{"formula": "hydroxylated α-cristobalite SiO₂(101) (single silanols, 4.9 OH/nm²)", "case": "surface O atom (bonded to Si, and to Ru of the adsorbate; accepting an H bond from O; 0.4 Å below the adsorbate-free surface's top heavy atom) beside the adsorbed product of the step O-H* + RuCpEt(CO)2 → O-Ru(C5H5)(CO)2* + C2H6, adsorbate coverage of 0.61 per nm²", "xc": "HSE06 ΔSCF on r²SCAN+rVV10 geometries", "remark": "its lab check passed, but had no case like this; the product may have lower forms", "O 1s XPS binding energy referred to the vacuum level of the surface before adsorption and calibrated to a single measured peak [eV]": 536.10, "ΔBE(O 1s) vs. the substrate peak [eV]": -1.85}
{"formula": "amorphous HfO₂ with 6.7 OH groups/nm²", "case": "O atom (in CH3O3S; bonded to S) of reacted MeSO3H (split into CH3O3S (on Hf) and H (on O)), adsorbate coverage of 0.84 per nm²", "xc": "PBEsol ΔSCF on r²SCAN+rVV10 geometries", "remark": "its lab check passed, but had no case like this; one small patch, and a learned potential made the glass; other products may be lower", "O 1s XPS binding energy referred to the vacuum level of the surface before adsorption and calibrated to a single measured peak [eV]": 536.23, "ΔBE(O 1s) vs. the substrate peak [eV]": 1.72}
{"formula": "a-Al₂O₃ (7.2 F/nm²)", "case": "O atom (bonded to C, and to Al of the surface) of intact adsorbed CoCp(CO)2, adsorbate coverage of 0.90 per nm²", "xc": "r²SCAN ΔSCF on r²SCAN+rVV10 geometries", "remark": "its lab check passed, but had no case like this; one small patch, and a learned potential made the glass; the surface is metastable, as it has a lower form; a bond of the surface opens", "O 1s XPS binding energy referred to the vacuum level of the surface before adsorption and calibrated to a single measured peak [eV]": 540.11, "ΔBE(O 1s) vs. the substrate peak [eV]": 2.39, "initial-state contribution to the O 1s core-level shift relative to the substrate peak [eV]": 2.43, "ΔBE_final(O 1s) vs. substrate peak [eV]": -0.04}